AgCuAl4 (space group P3m1); WC (remark: doubtful); D(E) averaged from about 0.2 eV below to about 0.2 eV above E_F: 0.344 states/eV per atom
Au8Sn (space group I4/mmm), on the lattice of Pt8Sn; LDA (remark: doubtful); D(E) averaged from about 0.2 eV below to about 0.2 eV above E_F: 0.256 states/eV per atom
Sb3Se2 (space group R-3m), -3.6% biaxial strain in the (0001) plane, other dimensions held; r²SCAN+SOC; D(E) averaged from about 0.2 eV below to about 0.2 eV above E_F: 0.487 states/eV per atom; strain energy: 25.27 meV/atom; mean biaxial stress (tension positive): -4.342 GPa
Y3InO (space group Pm-3m); BEEF-vdW; D(E) averaged from about 0.2 eV below to about 0.2 eV above E_F: 0.633 states/eV per atom; G_H: 46.19 GPa; Hill-averaged Young's modulus: 116.4 GPa; elastic stiffness coefficient c11: 139.1 GPa; elastic stiffness coefficient c12: 51.59 GPa; elastic stiffness coefficient c44: 47.87 GPa
SrMgAu2Sn2 (space group P-3m1); rev-vdW-DF2; D(E) averaged from about 0.2 eV below to about 0.2 eV above E_F: 0.357 states/eV per atom
AgCu2Ga (space group P4/mmm), on the lattice of RhCu2Ga; SCAN; D(E) averaged from about 0.2 eV below to about 0.2 eV above E_F: 0.262 states/eV per atom; average band velocity magnitude at E_F: 11.50 10⁵ m/s
AgCuAl2 (space group Pmmm); LDA; D(E) averaged from about 0.2 eV below to about 0.2 eV above E_F: 0.328 states/eV per atom; average band velocity magnitude at E_F: 9.334 10⁵ m/s
Sc2Zr2Au (space group I4/mmm); PBEsol; D(E) averaged from about 0.2 eV below to about 0.2 eV above E_F: 1.160 states/eV per atom; intraband plasma frequency ω_p (isotropic average): 3.952 eV; ħω_p,ab: 4.056 eV; intraband plasma frequency ω_p (E ∥ c): 3.735 eV; direction-averaged resistivity scaling figure of merit (ρ_0λ): 10.78 10⁻¹⁶ Ω m²; ab-plane ρ × λ: 10.27 10⁻¹⁶ Ω m²
Rb2PdCuF6 (space group Fm-3m); r2SCAN (remark: doubtful: the cells may be in different spin or electronic states, so their differences needn't come from the stated change); D(E) averaged from about 0.2 eV below to about 0.2 eV above E_F: 0.244 states/eV per atom
MnPt5 (space group Cmmm), +2% biaxial strain in the (010) plane, other dimensions held; SCAN+rVV10; D(E) averaged from about 0.2 eV below to about 0.2 eV above E_F: 0.781 states/eV per atom; spin polarisation of the electronic states near the Fermi level: 20.41 %; largest atomic spin magnetic moment: 4.143 Bohr magnetons
ErPdBi (space group F-43m); r2SCAN; D(E) averaged from about 0.2 eV below to about 0.2 eV above E_F: 2.537 states/eV per atom; average band velocity magnitude at E_F: 0.430 10⁵ m/s; spin polarisation of the electronic states near the Fermi level: -95.89 %; largest atomic spin magnetic moment: 2.817 Bohr magnetons
LaRh3Ga2 (space group P6/mmm); HISS+SOC (remark: doubtful); D(E) averaged from about 0.2 eV below to about 0.2 eV above E_F: 0.436 states/eV per atom
Ti3GaC (space group Pm-3m); rSCAN; D(E) averaged from about 0.2 eV below to about 0.2 eV above E_F: 0.576 states/eV per atom
La2Ag3AuSi4 (space group C222), at 4.5 GPa; r2SCAN; D(E) averaged from about 0.2 eV below to about 0.2 eV above E_F: 0.230 states/eV per atom
LaSi2Al2 (space group I4/mmm), on the lattice of LaGa2Al2; HISS; D(E) averaged from about 0.2 eV below to about 0.2 eV above E_F: 0.453 states/eV per atom
Ag7Cu (space group Fm-3m); LAK; D(E) averaged from about 0.2 eV below to about 0.2 eV above E_F: 0.272 states/eV per atom
Sc3RuAg2 (space group P4/mmm); PBEsol; D(E) averaged from about 0.2 eV below to about 0.2 eV above E_F: 0.702 states/eV per atom; G_H: 42.46 GPa; Hill-averaged Young's modulus: 112.5 GPa; elastic stiffness coefficient c11: 165.5 GPa; elastic stiffness coefficient c12: 82.04 GPa; elastic stiffness coefficient c13: 84.59 GPa
Fe5Ru (space group Cmmm); rev-vdW-DF2; D(E) averaged from about 0.2 eV below to about 0.2 eV above E_F: 1.036 states/eV per atom; spin polarisation of the electronic states near the Fermi level: 33.60 %; largest atomic spin magnetic moment: 2.441 Bohr magnetons
BaSrZnGe (space group R3m); r²SCAN+D3(BJ); D(E) averaged from about 0.2 eV below to about 0.2 eV above E_F: 0.396 states/eV per atom; average band velocity magnitude at E_F: 2.621 10⁵ m/s
CuTeF6 (space group Fm-3m); HSE06; D(E) averaged from about 0.2 eV below to about 0.2 eV above E_F: 0.139 states/eV per atom
V4Rh (space group C2/m); HSE06; D(E) averaged from about 0.2 eV below to about 0.2 eV above E_F: 0.511 states/eV per atom
Ru3Pt (space group Pm-3m), on the lattice of Fe3Pt; WC; D(E) averaged from about 0.2 eV below to about 0.2 eV above E_F: 0.921 states/eV per atom; average band velocity magnitude at E_F: 6.555 10⁵ m/s
YMnF6 (space group Fm-3m); r²SCAN+rVV10; D(E) averaged from about 0.2 eV below to about 0.2 eV above E_F: 0.506 states/eV per atom; spin polarisation of the electronic states near the Fermi level: 100 %; largest atomic spin magnetic moment: 3.530 Bohr magnetons
WNbSiN (space group Pmm2); PBEsol; D(E) averaged from about 0.2 eV below to about 0.2 eV above E_F: 0.385 states/eV per atom; average band velocity magnitude at E_F: 4.685 10⁵ m/s; G_H: 94.44 GPa; Hill-averaged Young's modulus: 251.8 GPa; intraband plasma frequency ω_p (isotropic average): 4.509 eV; direction-averaged resistivity scaling figure of merit (ρ_0λ): 15.15 10⁻¹⁶ Ω m²
Sn6SiC (space group P3m1), -0.75% biaxial strain in the (0001) plane; LAK; D(E) averaged from about 0.2 eV below to about 0.2 eV above E_F: 0.209 states/eV per atom
Y2SnN2 (space group I4/mmm); AM05; D(E) averaged from about 0.2 eV below to about 0.2 eV above E_F: 0.159 states/eV per atom
MgHfAu2 (space group Fm-3m), on the lattice of MgHfPd2; PBEsol; D(E) averaged from about 0.2 eV below to about 0.2 eV above E_F: 0.455 states/eV per atom; average band velocity magnitude at E_F: 6.806 10⁵ m/s
Ba3MgN (space group Pm-3m); PBEsol; D(E) averaged from about 0.2 eV below to about 0.2 eV above E_F: 1.036 states/eV per atom; G_H: 16.56 GPa; Hill-averaged Young's modulus: 41.60 GPa; elastic stiffness coefficient c11: 48.96 GPa; elastic stiffness coefficient c12: 18.14 GPa; elastic stiffness coefficient c44: 17.38 GPa
Sr2AuGe (space group Amm2); rev-vdW-DF2; D(E) averaged from about 0.2 eV below to about 0.2 eV above E_F: 0.764 states/eV per atom; average band velocity magnitude at E_F: 3.218 10⁵ m/s
Ti2NiAg (space group Fm-3m); SCAN; D(E) averaged from about 0.2 eV below to about 0.2 eV above E_F: 1.594 states/eV per atom; average band velocity magnitude at E_F: 2.368 10⁵ m/s
TiTaS3Se (space group P3m1), on the lattice of HfTaS3Se; r²SCAN-L; D(E) averaged from about 0.2 eV below to about 0.2 eV above E_F: 0.482 states/eV per atom
VCr3 (space group Immm); TM; D(E) averaged from about 0.2 eV below to about 0.2 eV above E_F: 0.531 states/eV per atom; average band velocity magnitude at E_F: 5.226 10⁵ m/s